Simulation summary

We ran GGA-PBEsol on Cl_S in hexagonal KLiS (No. 194) (1 of 8 replaced) (remark: doubtful) and found that its M_tot per cell is 0.110 μB and its highest spin magnetic moment among all atomic sites is 0.004 μB.
When Ti_W in 2H-WTe₂ (doped with 5.56% titanium) is calculated with r2SCAN meta-GGA (remark: doubtful: the moment doesn't fit the electron count, so bands are partly filled on this k-mesh), the M_tot per cell is 0.977 μB and the highest spin magnetic moment among all atomic sites is 0.175 μB.
We ran r2SCAN+D3(BJ) on a neutral Cl vacancy (2-fold site) in NbCl3Br (C2/m) (30-atom cell) and found that its M_tot per cell is 1 μB and its highest spin magnetic moment among all atomic sites is 0.151 μB.
When neutral V_P (site 2 of 5) in orthorhombic ordered Ga₀.₆₂₅Al₀.₃₇₅P (No. 25) (periodic cell with 32 atoms) is calculated with r2SCAN meta-GGA (remark: doubtful: the moment doesn't fit the electron count, so bands are partly filled on this k-mesh), the M_tot per cell is 0.889 μB and the highest spin magnetic moment among all atomic sites is 0.105 μB.